[LDA] V3Cu2 intermetallic (I4/mmm, no. 139): volume = 12.0 Å³/atom
[mBEEF] Ba2CaRuSe6 (barium calcium ruthenium selenide) (I4/m, no. 87): volume = 28.0 Å³/atom
[PBEsol] VMnAl2 intermetallic (Imm2, no. 44): volume = 12.6 Å³/atom
[r²SCAN] LiAuF2 (R-3m): volume = 11.9 Å³/atom
[LDA] Mo2IrRh intermetallic (Cmmm, no. 65): volume = 14.2 Å³/atom
[PET-OMat-S (machine-learned potential)] LaRu2Si2N (I4/mmm, no. 139), +3% uniaxial strain along [110]: volume = 16.4 Å³/atom
[PBEsol] Zr4Ge2CN (P-3m1): volume = 15.8 Å³/atom
[PET-OMAD-S (machine-learned potential)] YRuAl intermetallic (P-6m2, no. 187): volume = 19.1 Å³/atom